Calculated properties

formula	space group	case	theory	remark	maximum PF/τ at 300 K [×10¹⁰ W/(m K² s)]	maximum PF/τ at 600 K [×10¹⁰ W/(m K² s)]	maximum PF/τ at 900 K [×10¹⁰ W/(m K² s)]
Ca2CdP2	Cmc2_1, orthorhombic	holes in the valence band	HSE06 + spin-orbit coupling	-	7.1	23	41
BaCO3	R3m	holes	HSE06 + spin-orbit coupling	-	9.1	24	34
Y2VO4(PO4)	I-4m2, tetragonal	n-type carriers	HSE06 + spin-orbit coupling	-	5.1	12	15
YSc3O6	Ia-3, cubic	holes in the valence band	HSE06 + spin-orbit coupling	-	18	29	33
ScTaO4 (scandium tantalate)	Pnc2, orthorhombic	n-type carriers	HSE06 + spin-orbit coupling	-	7.9	23	35
Ba6ZrS8	Fm-3m, cubic	holes in the valence band	r2SCAN + spin-orbit coupling	-	30	42	45
Ba2YCu5S6	C2/m	electrons	r2SCAN + spin-orbit coupling	The undoped crystal's own electrons and holes change the coefficient by 10 μV/K or more up to 10¹⁸ per cm³ at 900 K, and the second set's often at heavier doping and lower temperature too. Those values hang on the gap, and on giving electrons and holes the same relaxation time. r2SCAN usually makes a gap too narrow. HSE06 gives these bands a gap of 1.83 eV	6.4	14	26
cubic dicalcium stannide	Fm-3m, cubic	n-type carriers	r2SCAN + spin-orbit coupling	The undoped crystal's own electrons and holes change the coefficient by 10 μV/K or more up to 10¹⁹ per cm³ at 900 K, and the second set's often at heavier doping and lower temperature too. Those values hang on the gap, and on giving electrons and holes the same relaxation time. r2SCAN usually makes a gap too narrow. HSE06 gives these bands a gap of 0.93 eV	7.8	22	39